First-principles data

With r²SCAN+rVV10, we obtain for the etch step (*O)HfF3 + H2O(g) → *OH + HfF3(OH)(g) (H2O breaking the last Hf-O back bond; once the site has reacted with 2 HF; Hf in place of the reacting Si atom; the site also has a dative bond to *OH) on α-cristobalite SiO2 cut along the (101) plane and hydroxylated to 4.9 Q³ Si–OH groups per nm² (1.63 nm² surface cell) (remark: the reference surface relaxed to a lower form; the saddle covers only part of the step) a Hf-O distance at the transition state (a bond that the reaction forms) of 2.10 Å, a O-H distance at the transition state (a bond that the reaction forms) of 0.98 Å, a scissile O–H bond length in the transition structure of 1.95 Å, a Hf-O distance at the transition state (a bond that the reaction breaks, shortest of 3) of 2.30 Å and a Hf-O distance at the transition state (a bond that the reaction breaks, longest of 3) of 4.06 Å.